Computed values

| Formula | Space group | Theory | Bulk modulus [GPa] |
|---|---|---|---|
| VGaRu2 | P4/mmm | HSE12s | 276 |
| Cd3Hg3S4Se2 | P3m1 | Stillinger-Weber (force field) | 59 |
| Ba2FeH6 | Fm-3m | WC | 48 |
| ZrTiTa4Mo6 | C2/m | DFT (PBEsol) | 219 |